Task: estimate the Stillinger-Weber (force field) result for HgZnSeTe (space group R3m).
Answer: modulus of rigidity (Hill average) 20.70 GPa, E_Hill 54.98 GPa, elastic modulus C11 79.53 GPa, elastic modulus C12 38.67 GPa, elastic modulus C13 38.27 GPa and elastic modulus C33 91.98 GPa

Task: estimate the r²SCAN result for CdH₁₂TeO₉ (space group R3, No. 146).
Answer: modulus of rigidity (Hill average) 10.14 GPa, E_Hill 27.67 GPa, elastic modulus C11 66.16 GPa, elastic modulus C12 37.98 GPa and elastic modulus C13 18.15 GPa

Task: estimate the PET-OMat-S (machine-learned potential) result for Pd₂Ni₂GeSi (space group P4mm, No. 99).
Answer: modulus of rigidity (Hill average) 54.13 GPa, E_Hill 146.8 GPa, elastic modulus C11 206.4 GPa, elastic modulus C12 160.3 GPa, elastic modulus C13 127.7 GPa and elastic modulus C33 295.9 GPa

Q: What does SevenNet-l3i5 (machine-learned potential) give for Ba3SrZn3Cl14 (space group P31m)?
A: The modulus of rigidity (Hill average) is 10.87 GPa, the E_Hill is 29.18 GPa, the elastic modulus C11 is 40.64 GPa, the elastic modulus C12 is 25.19 GPa, the elastic modulus C13 is 25.01 GPa and the elastic modulus C33 is 45.28 GPa.